LAK run on NaAg3TiS4 (P-43m) finished: energy of formation = -0.89 eV per atom
mBEEF run on intermetallic ScZrAg4Ga2 (P-6m2, #187), in the unit cell of ScZrPd4Ga2 finished: density of states within about 0.2 eV of the Fermi level = 0.411 states/eV per atom
DFT (r2SCAN) run on hcp cobalt (remark: doubtful: the result may have an error that comes from the set-up or the analysis) finished: lowest optical phonon at the zone centre (negative if imaginary) = -279.1 cm⁻¹
DFT (r2SCAN) run on SrPtSiGe2 (Fmm2) finished: density of states within about 0.4 eV of the Fermi level = 0.312 states/eV per atom, highest zone-centre vibration of the computed cell = 336.0 cm⁻¹, energy of mixing from SrPtGe3 and SrPtSi3 in the I4mm structure = 8.571 meV/atom
DFT (r2SCAN) run on CaNiBN (P4/nmm) finished: volume = 11.7 Å³ per atom
r²SCAN+D3(BJ) run on LiGeP (R3m, #160) finished: energy of formation = -0.38 eV per atom
DFT (PBEsol) run on europium iridium germanide EuIr2Ge2 (I4/mmm, #139) finished: energy of formation = -0.74 eV per atom
DFT (PBEsol) run on ordered Mg0.5Zn0.5O (C2/m, #12), uniaxially strained by -1% along [010] finished: energy relative to the unstrained cell = 0.915 meV/atom, uniaxial stress, positive in tension = -2.592 GPa